Computed values

Compound & Symmetry & Case & Theory & Remark & Result \\
\hline
Y$_6$Pt$_5$Au & Cmmm, no. 65 & gold-197 Mössbauer spectra & DFT-r2SCAN & - & quadrupolar splitting for Au -0.15 mm/s \\
MgAl$_2$SiN$_4$ & I-42m, no. 121 & - & DFT-r2SCAN & signs depend on the cell's orientation & SHG coefficient d$_{14}$ -0.32 pm/V \\
Sc$_2$Mg$_2$Cu$_2$AuZn & P-4m2, no. 115 & - & DFT-r2SCAN & - & principal component of the electric field gradient at the gold site 0.75 ×10²¹ V/m²; EFG asymmetry parameter η at the Au site 0.00; magnitude of e²qQ/h at the Au site 9.87 MHz; Au NQR frequency ν$_{NQR}$ (highest line) 4.94 MHz \\
V$_5$Mo$_4$Pd & P4/mmm, no. 123 & - & r2SCAN+SOC & - & MCA constant 0.078 MJ/m³; magneto-crystalline anisotropy energy E$_{MCA}$ 0.035 meV per magnetic atom \\
silicon & - & Na$_\text{Si}$ & DFT-HSE06 & - & no-phonon line energy for electron trapping by the defect in charge state +1 0.74 eV; relaxation energy for electron capture in charge state +1 0.07 eV; photoluminescence peak energy for radiative recombination of a conduction-band electron with the defect in charge state +1 0.66 eV; PL band width W(300 K) for electron capture by the +1 state 0.14 eV \\
YB & R-3m, no. 166 & - & r2SCAN+rVV10 & - & ω$_p$ 4.06 eV; √⟨v_F²⟩ 4.13 ×10⁵ m/s; ρ$_0$ × λ 12.9 ×10⁻¹⁶ Ω m²; minimum plasma energy ħω_p 3.36 eV; largest principal plasma frequency 4.37 eV; ρ$_{0λ}$ along the best axis 11.2 ×10⁻¹⁶ Ω m² \\
La$_2$ZnO$_4$ & Pnma, no. 62 & V$_\text{La}^{0}$, Wyckoff position 4c at (0.11, 0.25, 0.59), La-rich limit & DFT-r2SCAN & - & ΔE$_f$ 12.53 eV \\
tetragonal silver gallium sulfide & - & Ga$_\text{i}$ & r2SCAN with HSE06 band edges & further charges may be stable & no-phonon line energy for electron trapping by the defect in charge state +3 1.15 eV; relaxation energy for electron capture in charge state +3 0.48 eV; mean energy of the phonons coupled to electron capture by a center of charge +3 21 meV; photoluminescence peak energy for radiative recombination of a conduction-band electron with the defect in charge state +3 0.67 eV; PL band width W(300 K) for electron capture by the +3 state 0.38 eV \\